First-principles data

According to DFT (r2SCAN), the (010) surface of Y5ZrSb6 in C2/m (19.3 Å film) has a computed band-gap energy of 0.0 eV.